DFT results

Task: estimate the r2SCAN+rVV10 result for a vacuum-separated ZrO2 (001) slab containing 2 cation planes and constructed from the non-centrosymmetric orthorhombic structure (space group Pca2_1) (polar c axis, in-plane lattice parameters relaxed, as-cut surface areas, clean surfaces, faces labeled by the as-cut polarization) (remark: not checked against measurements; the film left that phase as it relaxed, and what it became depends on the search).
Answer: lower principal in-plane strain from the bulk's lattice (positive if tensile) -10.15 %, higher principal in-plane strain from the bulk's lattice (positive if tensile) 8.11 % and energy gained by relaxing the in-plane lattice 479.9 meV per cation